We ran HSE on In_P point defect near the interface of a coherent In0.5Ga0.5As epilayer on InP(001) (2.1 Å into the InP from interface 1, at a site bonded to 4 In) (remark: one site in one model; one charge is only metastable; this method missed its lab check) and found that its position of the vertical +2 → +1 level above the top of the valence band of In0.5Ga0.5As is 0.09 eV, its lattice relaxation energy following the vertical +2 → +1 transition is 0.24 eV, its position of the vertical +1 → +2 level above the top of the valence band of In0.5Ga0.5As is -0.24 eV, its lattice relaxation energy following the vertical +1 → +2 transition is 0.09 eV and its total mass-weighted displacement, +2/+1 is 3.8 amu^½ Å.
We ran r2SCAN with semicore states on a Ga atom (bonded to 4 O at 1.84 to 1.87 Å) in non-crystalline In-Ga oxide of metal composition In:Ga = 2:1 (defect-free, quenched sample 8) (remark: such values missed their lab check; a learned potential made the glass) and found that its ⁷¹Ga quadrupole coupling constant (C_Q) is -2.8 MHz.
We ran ωB97M-V/C-PCM//B3LYP-D4 on Al–P bond cleavage in AlCl2(H2O)-PH2 (a cluster model of AlP) by H3PO4 in aqueous solution (3 further explicit waters, etchant at 1 mol/L, a path on which the metal first binds the new group) (remark: this method missed its lab check; includes the metal's uptake of water; the metal may hold too few waters) and found that its G(reactant complex) − G(separated reactants) at 25 °C is -10.9 kJ mol⁻¹, its Gibbs energy at 25 °C of the hydrogen-transfer transition state TS1 with respect to the infinitely separated reactants is -8.5 kJ mol⁻¹, its G(INT1) − G(separated reactants), intact bond, metal with no new group other than water, 25 °C is -89.8 kJ mol⁻¹, its G_rel of intermediate 2 after coordination of a new non-water ligand to the metal and before bond cleavage (25 °C, reference: separated reactants) is -58.8 kJ mol⁻¹, its relative Gibbs energy of the third transition state (hydrogen transfer, 25 °C, separated reactants = 0) is -54.2 kJ mol⁻¹ and its Gibbs energy ΔG at 25 °C of the third intermediate referenced to the separated reactants (uncleaved bond, new ligand other than water at the metal centre) is -118.2 kJ mol⁻¹.
When gaseous Y(NH2)(OiPr)2 (name: amidodiisopropoxoyttrium) is calculated with G0W0@ωB97X-D3(BJ)//ωB97X-D3(BJ) (remark: not checked against measurements), the ionization energy of occupied level 13, counted from the highest, degenerate levels grouped is 18.9 eV, the ionization energy of occupied level 14, counted from the highest, degenerate levels grouped is 22.3 eV, the ionization energy of occupied level 15, counted from the highest, degenerate levels grouped is 23.9 eV, the ionization energy of occupied level 16, counted from the highest, degenerate levels grouped is 24.7 eV, the ionization energy of occupied level 17, counted from the highest, degenerate levels grouped is 28.9 eV and the ionization energy of occupied level 18, counted from the highest, degenerate levels grouped is 31.9 eV.
When I_{i} in IrSi (iridium monosilicide) (space group Pnma, No. 62) (another low site, I takes a site of Si and pushes that atom out, I next to 6 Ir and 3 Si, host Si displaced off the lattice sites, 0.13 Å from the nearest ideal Si site) is calculated with r2SCAN+rVV10 on rescaled r2SCAN geometries (remark: not checked against measurements; the lowest interstitial has a host atom off its site, which may take a high barrier to reach; the small cell strains the interstitial, raising its energy), the energy relative to the most stable r2SCAN site (I with 6 Ir and 3 Si neighbors, host Si displaced off the lattice sites) excluding zero-point energy is 0.11 eV.
When Zn_{Sn} in rutile tin dioxide (space group P42/mnm, No. 136) (charge +1, spin 3/2, about Cs symmetry, nucleus: Sn with 6 O at 2.01 to 2.15 Å, 2.15 Å from the atom with the most spin, mean of 2 alike) is calculated with DD-PBE0 on HSE06 geometries (remark: a lower, rearranged state exists), the integrated spin magnetization in the atom's Voronoi volume is -0.006 electrons.
We ran HSE06 on r2SCAN+rVV10 geometries on polar orthorhombic (Pca21) ZrO2 with Ce on 6.25% of the cation sites ((001) film at +2% biaxial strain, one quasi-random Zr30Ce2O64 cell, lowest unconstrained path found for polarization reversal in 32 formula units) (remark: not checked against measurements; the path passes a structure below both polar states) and found that its polarization reversal barrier is 3.7 meV per formula unit.
We ran HSE06 on r2SCAN geometries on a Zn atom (bonded to 4 O; 3.71 Å from the defect) at an O vacancy holding one H (charge +1; as H on metal; the missing O was bonded to 4 Zn; nearest metals Zn at 1.9 Å, Zn at 2.0 Å, Zn at 2.1 Å, Zn at 2.7 Å and Zn at 3.4 Å) in amorphous In-Zn oxide (In:Zn = 1:3) (remark: such values missed their lab check; a learned potential made the glass) and found that its ⁶⁷Zn quadrupole coupling C_Q (eQV_zz/h) is -24.7 MHz.
When an As dangling bond (backed by two Ga and one Al) with added Cl near the interface of Al2O3 on As-terminated GaAs(001) (1.0 Å into the GaAs from interface 2, the lower As-terminated (001) face of GaAs against Al2O3) is calculated with HSE (remark: one site in one model; the site was built around H, so may be tight; a lower structure may be missing; the passivant also bonds to other atoms; not checked against measurements), the binding energy (BE) relative to gas-phase atomic Cl (EF − E_VBM = 0 in GaAs, positive means bound) is 1.00 eV, the energy cost of removing the bound Cl as a free atom with EF at mid-gap of GaAs is 1.63 eV and the chlorine binding energy referenced to the isolated atom in the n-type limit (Fermi energy at the CBM of GaAs, positive if favorable) is 1.92 eV.
When an O atom (bonded to 1 In and 2 Ga; 2.98 Å from the defect) at interstitial H (charge -1; as H on metal; nearest metals Ga at 1.6 Å, In at 2.1 Å, Ga at 2.8 Å, Ga at 2.8 Å and Ga at 2.8 Å) in non-crystalline In-Ga oxide of metal composition In:Ga = 1:2 is calculated with r²SCAN (remark: not checked against measurements; a learned potential made the glass; usually not the lowest form at this charge; without the cell's charged background, about 0.2 eV higher per unit of positive charge; with the core hole its sign may differ), the initial-state ΔBE(O 1s) vs. the O mean in the defect-free film is 0.24 eV and the initial-state chemical shift of the O 1s XPS binding energy from the same atom's defect-free value is -0.09 eV.
When an antiparallel bilayer of GaSe-type InS midway between AbbA BaaB and AbbA CbbC stacking (sites lettered from the bottom, anions in capitals) is calculated with rev-vdW-DF2 (remark: not checked against measurements), the total energy relative to AbbA BaaB stacking is 17.50 meV per unit cell and the vertical distance between the nearest atomic planes of adjacent layers is 3.078 Å.
We ran PBEsol ΔSCF on r2SCAN+rVV10 geometries on a Cl atom (bonded to Ta of the surface; one of 2 alike) of reacted GeCl4 (split into Cl2Ge (on Ta) and 2 × Cl (on Ta)) on bare cubic TaN(100), distorted (coverage 0.65 per nm²) (remark: its lab check passed, but had no case like this; the thin slab distorts; the surface is metastable, as it has a lower form; the slab is probably too thin, so it may be 0.4 eV off; other products may be lower) and found that its binding energy of the Cl 2p3/2 photoemission line (zero at the Fermi level, calibrated using one measured line) is 198.36 eV.